{"formula": "amorphous In-Ga oxide (In:Ga = 3:1)", "case": "In atom (bonded to 6 O at 2.10 to 2.56 Å), defect-free, quenched sample 5", "xc": "r2SCAN meta-GGA", "remark": "such values missed their lab check, which had only other elements; a learned potential made the glass", "¹¹⁵In NMR quadrupolar coupling parameter C_Q [MHz]": 315, "η (EFG)": 0.22}
{"formula": "amorphous In-Ga-Zn oxide (In:Ga:Zn = 2:3:1)", "case": "In atom (bonded to 6 O; 3.06 Å from the defect) at interstitial H (charge +1; as a hydroxyl; nearest metals Ga at 2.5 Å, Zn at 2.6 Å, Zn at 2.8 Å, In at 2.9 Å and In at 2.9 Å)", "xc": "HSE06 on r²SCAN geometries", "remark": "such values missed their lab check, which had only other elements; a learned potential made the glass", "¹¹⁵In NMR quadrupolar coupling parameter C_Q [MHz]": 270}
{"formula": "a-InGaZnO (In:Ga:Zn = 3:1:1)", "case": "In atom (with a share of the trapped electrons; neighbours O at 2.15, 2.17, 2.20, 2.21 and 2.39 Å; nearest metal In at 2.87 Å; 6.51 Å from the defect) at interstitial H (charge -1; as a hydroxyl; nearest metals Ga at 2.4 Å, Ga at 2.4 Å, In at 3.0 Å, In at 3.0 Å and Zn at 3.3 Å)", "xc": "HSE06 on r²SCAN geometries", "remark": "such values missed their lab check, which had only other elements; a learned potential made the glass; metals trap two of the electrons, and in HSE06 such forms are almost never as stable as charge +1; includes a lasting rearrangement of the glass", "¹¹⁵In NMR quadrupolar coupling parameter C_Q [MHz]": -116, "η (EFG)": 0.55}
{"formula": "a-InGaZnO (In:Ga:Zn = 10:1:1)", "case": "In atom (bonded to 5 O; 3.89 Å from the defect) at an O vacancy with one H 3.6 Å away (charge -1; as H on metal; the missing O was bonded to 3 In and 1 Zn; the metals nearest to the vacant site are In at 1.7 Å, In at 2.0 Å, In at 2.3 Å, In at 3.5 Å and In at 3.9 Å)", "xc": "LAK on r²SCAN geometries", "remark": "such values missed their lab check, which had only other elements; a learned potential made the glass; it may ionize in a larger cell; metals trap two of the electrons, and in HSE06 such forms are almost never as stable as charge +1; the sign means little, as η is near 1", "¹¹⁵In NMR quadrupolar coupling parameter C_Q [MHz]": 121}
{"formula": "a-InZnO (In:Zn = 5:1)", "case": "In atom (neighbours O at 2.11, 2.16, 2.19 and 2.24 Å; H at 1.78 Å; nearest metal In at 3.17 Å; 1.78 Å from the defect) at an O vacancy holding two H (charge +2; as one H on metal and a hydroxyl; the missing O was bonded to 3 In; nearest metals In at 2.0 Å, In at 2.3 Å, In at 2.7 Å, Zn at 2.8 Å and In at 3.5 Å)", "xc": "LAK on r²SCAN geometries", "remark": "such values missed their lab check, which had only other elements; a learned potential made the glass", "¹¹⁵In NMR quadrupolar coupling parameter C_Q [MHz]": -275, "η (EFG)": 0.42}
{"formula": "amorphous In-Zn oxide (In:Zn = 2:1)", "case": "In atom (bonded to 6 O at 2.09 to 2.42 Å), defect-free, quenched sample 3", "xc": "HSE06 on r²SCAN geometries", "remark": "such values missed their lab check, which had only other elements; a learned potential made the glass", "¹¹⁵In NMR quadrupolar coupling parameter C_Q [MHz]": -216}
{"formula": "a-InGaO (In:Ga = 2:1)", "case": "In atom (bonded to 5 O; 3.17 Å from the defect) at an O vacancy (charge 0; the missing O was bonded to 2 In and 1 Ga; nearest metals Ga at 1.5 Å, In at 1.9 Å, In at 2.4 Å, In at 3.2 Å and Ga at 3.3 Å)", "xc": "HSE06 on r²SCAN geometries", "remark": "such values missed their lab check, which had only other elements; a learned potential made the glass", "¹¹⁵In NMR quadrupolar coupling parameter C_Q [MHz]": 193}
{"formula": "amorphous In-Ga-Zn oxide (In:Ga:Zn = 5:1:3)", "case": "In atom (bonded to 5 O; 3.89 Å from the defect) at an O vacancy (charge +2; the missing O was bonded to 2 In and 2 Zn; nearest metals Zn at 2.4 Å, In at 2.6 Å, Zn at 2.6 Å, In at 2.7 Å and In at 3.3 Å)", "xc": "r2SCAN meta-GGA", "remark": "such values missed their lab check, which had only other elements; a learned potential made the glass; includes a lasting rearrangement of the glass", "¹¹⁵In NMR quadrupolar coupling parameter C_Q [MHz]": -153, "η (EFG)": 0.51}
{"formula": "a-InGaO (In:Ga = 1:5)", "case": "In atom (bonded to 6 O; 2.93 Å from the defect) at interstitial H (charge +1; as a hydroxyl; nearest metals Ga at 2.3 Å, In at 2.6 Å, Ga at 2.7 Å, In at 2.9 Å and In at 2.9 Å)", "xc": "HSE06 on r²SCAN geometries", "remark": "such values missed their lab check, which had only other elements; a learned potential made the glass", "¹¹⁵In NMR quadrupolar coupling parameter C_Q [MHz]": 109}
{"formula": "a-InGaZnO (In:Ga:Zn = 3:2:1)", "case": "In atom (bonded to 6 O; 3.75 Å from the defect) at interstitial H (charge -1; as H on metal; nearest metals In at 1.8 Å, In at 2.2 Å, Ga at 3.0 Å, Zn at 3.6 Å and In at 3.7 Å)", "xc": "LAK on r²SCAN geometries", "remark": "such values missed their lab check, which had only other elements; a learned potential made the glass; usually not the lowest form at this charge; includes a lasting rearrangement of the glass", "¹¹⁵In NMR quadrupolar coupling parameter C_Q [MHz]": 292}
{"formula": "a-InGaZnO (In:Ga:Zn = 5:1:6)", "case": "In atom (bonded to 6 O; to 5 O without the defect; 2.56 Å from the defect) at interstitial H (charge +1; as a hydroxyl; nearest metals In at 2.6 Å, In at 2.6 Å, Zn at 2.7 Å, Zn at 2.7 Å and In at 3.0 Å)", "xc": "r2SCAN meta-GGA", "remark": "such values missed their lab check, which had only other elements; a learned potential made the glass", "¹¹⁵In NMR quadrupolar coupling parameter C_Q [MHz]": 302, "η (EFG)": 0.81}
{"formula": "non-crystalline In2O3", "case": "In atom (bonded to 5 O; to 6 O without the defect; 2.54 Å from the defect) at an O vacancy (charge 0; the missing O was bonded to 4 In; nearest metals In at 2.0 Å, In at 2.2 Å, In at 2.5 Å, In at 2.5 Å and In at 3.4 Å)", "xc": "HSE06 on r²SCAN geometries", "remark": "such values missed their lab check, which had only other elements; a learned potential made the glass; it may ionize in a larger cell", "¹¹⁵In NMR quadrupolar coupling parameter C_Q [MHz]": -323}